At the r²SCAN level, CaCu5Ga2 (space group Immm) shows a nearest neighbours (Cu–Ga) of 2.43 Å and a nearest neighbours (Ca–Ga) of 3.04 Å. At the r²SCAN level, V5Mn4P4 (space group I4/m) shows a nearest neighbours (Mn–P) of 2.27 Å and a nearest neighbours (V–P) of 2.41 Å. At the r²SCAN level, CaTaAsO6 (space group P-31c) shows a nearest neighbours (As–O) of 1.84 Å, a nearest neighbours (Ta–O) of 1.99 Å and a nearest neighbours (Ca–O) of 2.40 Å. According to r²SCAN, Zr6ZnAs2 (space group P-62m) has a nearest neighbours (Zr–Zn) of 2.66 Å and a nearest neighbours (Zr–As) of 2.83 Å. According to r²SCAN, MgAu3Ge (space group P-1) has a nearest neighbours (Au–Ge) of 2.65 Å, a nearest neighbours (Au–Au) of 2.80 Å and a nearest neighbours (Mg–Au) of 2.83 Å. According to r²SCAN, Sc4Zr2S9 (space group P-3c1) has a nearest neighbours (Sc–S) of 2.55 Å and a nearest neighbours (Zr–S) of 2.59 Å. According to r²SCAN, Mg3Pd2In (space group P4/mmm) has a nearest neighbours (Mg–Pd) of 2.72 Å and a nearest neighbours (In–In) of 3.10 Å. According to r²SCAN, Co2Ni8Ir (space group C2/m) has a nearest neighbours (Co–Ni) of 2.44 Å, a nearest neighbours (Ni–Ni) of 2.45 Å and a nearest neighbours (Ni–Ir) of 2.50 Å.